DFT results

SrBi2O6 (P-31m) | G0W0 from r²SCAN | theoretical difference between the direct and fundamental G0W0 band gaps without excitonic effects: 0.22 eV